First-principles data

Q: What does PBEsol give for Sc3HfZn4 (space group P4/mmm)?
A: The DOS near E_F (about ±0.4 eV) is 0.809 states/eV per atom.

Q: What does LDA give for substitutional zinc on the germanium site in Ge₃Y₅ (space group No. 193) (1 in 12)?
A: The DOS near E_F (about ±0.4 eV) is 0.714 states/eV per atom.

Q: What does r2SCAN give for a neutral Cu vacancy in CuZn2GaSe4 (space group R3m) (32-atom cell)?
A: The DOS near E_F (about ±0.4 eV) is 0.203 states/eV per atom.

Task: estimate the PBEsol result for substitutional cobalt on the chromium site (4-fold site) in Ca₂Cr₂O₅ (space group No. 8) (1 in 8) (remark: not the ground state; doubtful: it relaxed to a cell whose proportions differ from the given one's by over 8%).
Answer: DOS near E_F (about ±0.4 eV) 0.386 states/eV per atom, electron spin polarization in an energy window around E_F 62.33 %, total magnetic moment per cell 22.99 μB and maximum atom-resolved spin moment 2.343 μB

Task: estimate the r2SCAN result for C₄Ta₄V (space group No. 87).
Answer: DOS near E_F (about ±0.4 eV) 0.370 states/eV per atom

Task: estimate the LDA result for Ge₂NbTiZr (space group No. 65).
Answer: DOS near E_F (about ±0.4 eV) 0.665 states/eV per atom

Task: estimate the r2SCAN result for ordered Hf₀.₅Ti₀.₅NbO₄ (space group No. 35).
Answer: DOS near E_F (about ±0.4 eV) 0.351 states/eV per atom, electron spin polarization in an energy window around E_F 79.14 % and maximum atom-resolved spin moment 0.649 μB

Task: estimate the HSEsol result for W substituting for Mo in A15 Mo3Pt (space group Pm-3n) (1 in 24).
Answer: DOS near E_F (about ±0.4 eV) 0.814 states/eV per atom

Q: What does PBEsol give for a zinc substitutional in epsilon-Fe (1 in 36) (remark: doubtful)?
A: The DOS near E_F (about ±0.4 eV) is 1.200 states/eV per atom.

Task: estimate the HISS result for Ni substituting for Mn in MnFe4B2P (space group Fmmm) (1 in 4).
Answer: DOS near E_F (about ±0.4 eV) 0.233 states/eV per atom, electron spin polarization in an energy window around E_F -22.47 %, total magnetic moment per cell 47.21 μB and maximum atom-resolved spin moment 3.281 μB

Task: estimate the r2SCAN result for a neutral C vacancy (site 3 of 3) in Ti3C2O (space group C2/m) (36-atom cell).
Answer: DOS near E_F (about ±0.4 eV) 0.377 states/eV per atom

Q: What does BLYP give for substitutional gallium on the niobium site in CNb₂ (space group No. 164) (1 in 18)?
A: The DOS near E_F (about ±0.4 eV) is 0.495 states/eV per atom.